Simulation summary

With GLLB-SC, we obtain for Ca<sub>4</sub>P<sub>2</sub>O (#139) (under biaxial strain of +2.25% in the (110) plane) a calculated band gap of 2.97 eV.

With LDA, we obtain for ζ′-Au<sub>5</sub>Sn (-4.5% uniaxial deformation along [1-100], cell otherwise fixed) a N(E) within ~0.2 eV of E<sub>F</sub> of 0.228 states/eV per atom, an elastic strain energy of 29.62 meV/atom and a uniaxial stress (tension positive) of -13.37 GPa.

With SevenNet-0 (machine-learned potential), we obtain for BAl<sub>5</sub>As<sub>6</sub> (#25) a wavenumber of the lowest-lying optical phonon at the Brillouin zone centre (negative if imaginary) of 63.81 cm-1.

Calculations on LaAgTi<sub>2</sub>O<sub>6</sub> (#123) (under biaxial strain of +1.2% in the (001) plane) with PBEsol+U (remark: doubtful) yield a hole effective mass m<sub>h</sub>* harmonically averaged over directions of 1.516 m_0.

With LDA, we obtain for zinc-blende GaSb (#216) a mean atomic volume of 27.6 Å^3/atom.

Calculations on MgCoTe<sub>4</sub> (#14) with SevenNet-0 (machine-learned potential) yield a heat of formation of -0.35 eV per atom.

With PBE, we obtain for cuprite Cu<sub>2</sub>O a wavenumber of the lowest-lying optical phonon at the Brillouin zone centre (negative if imaginary) of 62.64 cm-1.

With SevenNet-0 (machine-learned potential), we obtain for HfNbN<sub>2</sub> (#187) an elastic modulus C<sub>44</sub> of 117.1 GPa, a ν<sub>H</sub> of 0.352, a longitudinal wave velocity of the polycrystalline aggregate of 6.164 km/s, a polycrystalline shear wave velocity of 2.944 km/s and a Debye temperature from elastic constants of 439.8 K.

With HSE06@PBE, we obtain for Ag<sub>3</sub>IBr<sub>2</sub> (#164) a calculated E<sub>g</sub> (direct) of 1.837 eV.

With SevenNet-l3i5 (machine-learned potential), we obtain for Sb<sub>2</sub>PAs (#160) a heat of formation of 0.26 eV per atom.

With PBEsol, we obtain for Na<sub>2</sub>GeO<sub>3</sub> (#36) (under biaxial strain of +0.75% in the (001) plane) a distance from O to its farthest first-shell neighbor of 1.836 angstrom and a strain along the (001) plane normal of -0.630 %.

Calculations on TiMoAl<sub>4</sub> (#38) with PET-MAD-S 1.6 (machine-learned potential) yield a bulk modulus of 119 GPa.

Calculations on MnSe (#194) with PBEsol (remark: not the ground state) yield a total magnetic moment per atom of 1.88 Bohr magnetons per atom.

With SevenNet-0+D3(BJ) (machine-learned potential), we obtain for GaAl2P3 (P3m1) a mean atomic volume of 20.2 Å^3/atom.

Calculations on BaMg<sub>2</sub>P<sub>2</sub> (#164) (lattice parameters set to BaCd<sub>2</sub>P<sub>2</sub> values) with HSEsol yield a calculated band gap of 1.76 eV.

With r2SCAN, we obtain for Ba2SnTiO6 (P4/mmm) (-1.6% biaxial strain in the (001) plane) a mean atomic volume of 13.1 Å^3/atom.